Simulation summary

LiGe3SbTe5 in R3m was studied in r2SCAN+rVV10, where its E_form equals -0.22 eV atom⁻¹.
Within r2SCAN+U, CsNa2CeI6 in R3 is found to have an E_form of -1.63 eV atom⁻¹.
Within r²SCAN, Ho4PdGa12 in Im-3m is found to have an E_form of -0.65 eV atom⁻¹.
Within r²SCAN, DyRh3B2 in P6/mmm is found to have an E_form of -0.79 eV atom⁻¹.
Within r2SCAN+rVV10, Rb2NaInBr6 in I4/m is found to have an E_form of -1.59 eV atom⁻¹.
Sc3PdGa5 in P-62m was studied in r²SCAN, where its E_form equals -0.79 eV atom⁻¹.
Within r2SCAN+rVV10, NaTl2GaI4 in P2/m is found to have an E_form of -0.78 eV atom⁻¹.
Within r2SCAN+rVV10, Ba3Pt2Sb4 in C2/m is found to have an E_form of -0.99 eV atom⁻¹.
Cu5Cr2O2(PO4)4 in C2 was studied in r2SCAN+U, where its E_form equals -1.94 eV atom⁻¹.
Within r²SCAN, CoIrS4 in P2_1/c is found to have an E_form of -0.47 eV atom⁻¹.
Hf4Rh3Cu in I4/mmm was studied in r²SCAN, where its E_form equals -0.69 eV atom⁻¹.
Within r²SCAN, Ti5B2As in I4/mcm is found to have an E_form of -0.78 eV atom⁻¹.